ordered Mg0.5Hg0.5BeTe2 (space group P3m1, trigonal)
functional: rSCAN
calculated band gap: 1.20 eV

ScHfMo4 (space group F-43m), at 10 GPa
functional: TM
calculated band gap: 0.00 eV

Rb2TlI3 (space group Immm, orthorhombic), under biaxial strain of -0.75% in the (001) plane
functional: GW (G0W0@HSE06)
calculated band gap: 5.49 eV

ordered In0.25Ga0.25Al0.5N (space group C2/m, monoclinic), at p = 4 GPa
functional: DFT-HSE06
calculated band gap: 3.58 eV

SnSi4Ge2C (space group Pm, monoclinic), (001) in-plane biaxial strain of +2%, no out-of-plane cell relaxation
functional: DFT-HSE06
calculated band gap: 0.00 eV

CSi7 (space group Pm)
functional: DFT-HSE06
calculated band gap: 0.00 eV

Ni5AuSn6 (space group R-3), at 12 GPa
functional: rev-vdW-DF2
calculated band gap: 0.00 eV

Sc5Nb2O12 (space group C2/m, monoclinic), (100) in-plane biaxial strain of -1.5%, no out-of-plane cell relaxation
functional: r2SCAN+D3(BJ)
calculated band gap: 0.00 eV